Computed values

Calculations on Ca10PbSb5 in C2/m (close dopant pair) with HSE06 (remark: doubtful: the average over energy may be far from the value at the Fermi level itself, and can even change the other way) yield a N(E) within ~0.4 eV of E_F of 0.183 states/eV per atom.
Calculations on copper germanium telluride in Cm with PBEsol yield a N(E) within ~0.4 eV of E_F of 0.236 states/eV per atom.
With N12, we obtain for the Sb_Bi defect in Cu4Sn3Bi in Pmm2 (on 1 of 4 sublattice sites) a N(E) within ~0.4 eV of E_F of 0.358 states/eV per atom.
With PBEsol, we obtain for MgAg2Cu in I-4m2 a N(E) within ~0.4 eV of E_F of 0.291 states/eV per atom.
With r2SCAN, we obtain for ordered Hf0.5Ti1.5CN in P4mm a N(E) within ~0.4 eV of E_F of 0.274 states/eV per atom.
With HISS, we obtain for P substituting for S (site 1 of 4) in TiMo3S4Se4 in P3m1 (1 in 16) a N(E) within ~0.4 eV of E_F of 0.071 states/eV per atom.
Calculations on Re substituting for Y in AlB2-type YB2 in P6/mmm (1 in 18) with MS1 yield a N(E) within ~0.4 eV of E_F of 0.269 states/eV per atom.
With PBEsol, we obtain for the neutral V_Ni defect (site 3 of 3) in Ni7Sn in P-6m2 (24-atom supercell) a N(E) within ~0.4 eV of E_F of 1.436 states/eV per atom, a spin polarization near E_F of -36.44 %, a total spin moment m_s of the cell of 6.691 μB and a maximum local spin moment of 0.580 μB.
With LDA (VWN), we obtain for Pd substituting for Ti in L12 TiPt3 in Pm-3m (1 in 8) (remark: doubtful) a N(E) within ~0.4 eV of E_F of 0.602 states/eV per atom.
With r2SCAN+SOC, we obtain for palladium silicide in Fm-3m a N(E) within ~0.4 eV of E_F of 0.436 states/eV per atom.
Calculations on a neutral Ta interstitial in Ti3Ta4NbC4 in P3m1 (48-atom cell) with r2SCAN yield a N(E) within ~0.4 eV of E_F of 0.514 states/eV per atom.
Calculations on the Ga_Ir defect in tetragonal VIr (doped with 25% gallium) with LDA yield a N(E) within ~0.4 eV of E_F of 0.920 states/eV per atom.
With vdW-DF2, we obtain for the neutral N_i defect in Hf5ZrN6 in R32 (48-atom supercell) a N(E) within ~0.4 eV of E_F of 0.248 states/eV per atom.
With HISS, we obtain for Nb3Rh7 in P-1 a N(E) within ~0.4 eV of E_F of 0.458 states/eV per atom.
Calculations on ScAl3Ir2CoNi in Cm with HSE06 yield a N(E) within ~0.4 eV of E_F of 0.242 states/eV per atom.
Calculations on the neutral Ni_Fe defect (next to 3 Co, 4 Fe and 1 Ni) in Fe6CoNi in R-3m (32-atom supercell) with r2SCAN+rVV10 yield a N(E) within ~0.4 eV of E_F of 0.546 states/eV per atom, a spin polarization near E_F of -48.53 %, a total spin moment m_s of the cell of 74.42 μB and a maximum local spin moment of 3.011 μB.
With r2SCAN+SOC, we obtain for TiNb5 in C2/m a N(E) within ~0.4 eV of E_F of 1.410 states/eV per atom.
Calculations on Ag substituting for Rh (next to 4 Ni and 8 Rh) in Rh3Ni2 in I4/mmm (1 in 15) with r2SCAN yield a N(E) within ~0.4 eV of E_F of 1.574 states/eV per atom.
With HSE06, we obtain for ordered Sr0.5Ca0.5Co2B2 in F222 a N(E) within ~0.4 eV of E_F of 0.141 states/eV per atom.
Calculations on Au substituting for Ga in Heusler Co2MnGa in Fm-3m (1 in 8) with PBEsol yield a N(E) within ~0.4 eV of E_F of 0.860 states/eV per atom, a spin polarization near E_F of 41.99 %, a total spin moment m_s of the cell of 32.54 μB and a maximum local spin moment of 2.729 μB.
Calculations on the neutral V_Y defect (next to 3 P and 3 S) in Y8P3S4 in C2/m (30-atom supercell) with BEEF-vdW yield a N(E) within ~0.4 eV of E_F of 0.357 states/eV per atom.
With HSE06, we obtain for Ga substituting for Pd in delta-Pd2Al3 in P-3m1 (1 in 12) a N(E) within ~0.4 eV of E_F of 0.184 states/eV per atom.
With r2SCAN, we obtain for the neutral V_Ta defect (site 1 of 3) in HfTa5C6 in P4/mmm (48-atom supercell) a N(E) within ~0.4 eV of E_F of 0.265 states/eV per atom.
With r2SCAN+SOC, we obtain for the Ta_Rh defect in NbRh in P4/mmm (on 1 of 16 sublattice sites) a N(E) within ~0.4 eV of E_F of 0.757 states/eV per atom.
Calculations on Ge substituting for C (site 1 of 8) in W2MoSi5C8 in R3m (12.5% Ge) with PBEsol yield a N(E) within ~0.4 eV of E_F of 0.393 states/eV per atom.
Calculations on the Br_Te defect (next to 3 Hf) in a sheet of Hf3SnSe6Te2 (on 1 of 6 sublattice sites) with r2SCAN yield a N(E) within ~0.4 eV of E_F of 0.130 states/eV per atom.
Calculations on the S_N defect (next to 3 Hf and 3 Zr) in ordered Hf0.375Zr0.5Ti0.125N in R-3m (on 1 of 16 sublattice sites) with HISS yield a N(E) within ~0.4 eV of E_F of 0.279 states/eV per atom.
Calculations on Sn substituting for Ge in MgAu6Ge in P4/mmm (1 in 4) with r2SCAN yield a N(E) within ~0.4 eV of E_F of 0.335 states/eV per atom.
With HSE12s, we obtain for La2PdAu3Ge4 in P4mm a N(E) within ~0.4 eV of E_F of 0.326 states/eV per atom.
Calculations on Zn substituting for Ta in rock-salt TaC in Fm-3m (1 in 27) with r2SCAN+SOC yield a N(E) within ~0.4 eV of E_F of 0.274 states/eV per atom.
Calculations on the neutral As_i defect in Sc5TiAs6 in C2/m (36-atom supercell) with r2SCAN yield a N(E) within ~0.4 eV of E_F of 0.343 states/eV per atom.
Calculations on the neutral Al_i defect in Ir2CoAl4 in R-3m (28-atom supercell) with r2SCAN+rVV10 yield a N(E) within ~0.4 eV of E_F of 0.416 states/eV per atom.